DFT results

Crystal  Symmetry  System  Functional  Remark  Result
Hf2GeTiO8  Cmm2  -  DD-RSH-CAM  -  calculated energy gap 5.05 eV
WVS2Se2  P-6m2  -  rVV10  -  lowest q = 0 optical phonon frequency ν_opt (minus sign if imaginary) 22.68 cm-1
In7Pb2  P-31m  -  PET-OMat-S (machine-learned potential)  -  average volume per atom 28.9 Å3/atom
Co2PtPdSi2  P4mm  +2.25% uniaxial deformation along [110], cell otherwise fixed  DFT-HSE06  -  density of states within about 0.2 eV of the Fermi energy 0.356 states/eV per atom; elastic strain energy 6.614 meV/atom; uniaxial tensile stress (negative in compression) 7.387 GPa
ScIrGa2  Cmcm  at 3 GPa  PET-OMat-S (machine-learned potential)  -  average volume per atom 16.7 Å3/atom
B5Bi2As2Sb  R3m  (0001) biaxial strain, ε = -1%  DFT-HSE06  -  calculated minimum vertical band gap 1.250 eV
Pd5ZnAs  P4/mmm  -  PET-OMat-S (machine-learned potential)  -  Voigt–Reuss–Hill shear modulus 51.73 GPa; Young's modulus E in the Hill approximation 138.7 GPa; elastic stiffness coefficient c11 196.0 GPa; elastic stiffness coefficient c12 114.5 GPa; elastic stiffness coefficient c13 122.8 GPa; elastic stiffness coefficient c33 192.0 GPa
CaCo2Si2  I4/mmm  -  DFT-PBEsol  -  ρ(300 K) 11.7 μΩ cm
AlNbO4  F-43m  -  DFT (LDA)  doubtful  harmonic average of the effective mass of holes over crystal directions 2.252 m0
Ga2Al2BN5  Imm2  -  DFT-r2SCAN  -  harmonic average of the effective mass of holes over crystal directions 0.664 m0
LuCoC2  Amm2  -  DFT-HSE06  -  lowest q = 0 optical phonon frequency ν_opt (minus sign if imaginary) 163.7 cm-1
Co3Al  Fm-3m  -  DFT-PBEsol  -  density of states within about 0.2 eV of the Fermi energy 1.177 states/eV per atom; average band velocity magnitude at E_F 2.213 10⁵ m/s; DOS spin polarization near E_F -64.00 %; maximum local spin moment 1.695 μB